First-principles data

r2SCAN predicts that B on Si's site next to interstitial O in 4H-SiC (P63mc) (4H polytype, charge -1, Cs symmetry, local vibrational mode: the 4th highest of 5, in a phonon gap) (remark: its lab check passed, but had no case like this) has a Δω_harm (¹¹B→¹⁰B at defect B) of 8.1 1/cm.